First-principles data

## In2Pd4Ca in I4/mcm, (101) surface, 11.6 Å thick film
HSE results
electronic DOS in a window of about ±0.2 eV centered on the Fermi energy: 0.354 states/eV per atom